First-principles data

When an O atom (bonded to 1 Ga and 2 Zn; 2.48 Å from the defect) at an O vacancy (charge +2; the missing O was bonded to 3 In and 1 Zn; nearest metals Zn at 1.7 Å, In at 2.2 Å, In at 2.3 Å, Ga at 3.1 Å and Ga at 3.3 Å) in amorphous InGaZnO4 (a-InGaZnO4) is calculated with DFT-r2SCAN (remark: such values missed their lab check; a learned potential made the glass; includes a lasting rearrangement of the glass), the ¹⁷O quadrupolar coupling constant C_Q is 7.01 MHz and the quadrupolar asymmetry is 0.44.